DFT results

According to r2SCAN-D4//ωB97X-D3(BJ), the gas-phase dissociative ionization e⁻ + Zr(OMe)4(NCMe) → Zr(OMe)4 + MeCN⁺ + 2 e⁻ (NCMe: acetonitrile) (remark: not checked against measurements) has a thermochemical threshold E_th(0 K) of 11.99 eV. At the rev-vdW-DF2 level, the band of the skeletal bend at O bonded to C and Hf (mixed with the skeletal bend at Hf bonded to five O; rock of CH3 bonded to C; 2 modes per cell) at the reacting site after the step O-H* + Hf(OEt)4 → O-Hf(OEt)3* + EtOH on hydroxylated α-cristobalite SiO2(101) (single silanols, 4.9 OH/nm²) (1.6 nm² surface cell) (remark: such values missed their lab check in r2SCAN+rVV10; the product may have lower forms) shows an intensity-weighted harmonic frequency ΣI_iω_i/ΣI_i of 421 cm-1.